1. Ge₃MoO₈ [C2/m]: r2SCAN meta-GGA maximum on-site magnetic moment 1.04 μB, net magnetization 0.00 T, min(E_non-FM) − E_FM -18 meV per magnetic atom
2. ZnFeSe₂ [P1̄]: r²SCAN+rVV10 maximum on-site magnetic moment 3.22 μB, net magnetization 0.00 T, min(E_non-FM) − E_FM -184.1 meV per magnetic atom
3. Co2TaGe [I4/mmm]: r2SCAN meta-GGA maximum on-site magnetic moment 1.15 μB, net magnetization 0.00 T, modulus of the electron spin polarization P(E_F) 0.00 %, min(E_non-FM) − E_FM -8 meV per magnetic atom
4. Cu2AlCrO4 [P-3m1]: r²SCAN+U maximum on-site magnetic moment 2.40 μB, net magnetization 0.00 T, min(E_non-FM) − E_FM -33 meV per magnetic atom
5. CuCoB2O5 [P-1]: r²SCAN+U maximum on-site magnetic moment 2.62 μB, net magnetization 0.00 T, min(E_non-FM) − E_FM -4 meV per magnetic atom
6. Zn5Fe2O8 [R3m]: r²SCAN+U maximum on-site magnetic moment 4.06 μB, net magnetization 0.00 T, min(E_non-FM) − E_FM -135 meV per magnetic atom
7. BeMnO₂ [P4₁2₁2]: r²SCAN+U maximum on-site magnetic moment 4.00 μB, net magnetization 0.00 T, min(E_non-FM) − E_FM -140 meV per magnetic atom
8. V₅S₆ [P6₃22]: r2SCAN meta-GGA maximum on-site magnetic moment 2.12 μB, net magnetization 0.07 T, modulus of the electron spin polarization P(E_F) 92 %